Simulation summary

[r2SCAN] RbGaCr2O8 in C2/m: enthalpy of formation = -1.97 eV atom⁻¹
[r2SCAN+U] CaVSi2O6 in C2/c: enthalpy of formation = -3.07 eV atom⁻¹
[r2SCAN+rVV10] NpOI in P4/nmm: enthalpy of formation = -2.70 eV atom⁻¹
[r2SCAN] InS in Pnnm: enthalpy of formation = -0.70 eV atom⁻¹; vs observed: formation enthalpy = -138.1 kJ/mol (298.15 K)
[r2SCAN+rVV10] Y2MgSe4 in Fd-3m: enthalpy of formation = -1.98 eV atom⁻¹
[r2SCAN+rVV10] AgAlTeS in Cc: enthalpy of formation = -0.62 eV atom⁻¹
[r2SCAN+rVV10] Bi2Ge3Se6 in R3m: enthalpy of formation = -0.25 eV atom⁻¹
[r2SCAN] InCr4S8 in F-43m: enthalpy of formation = -0.93 eV atom⁻¹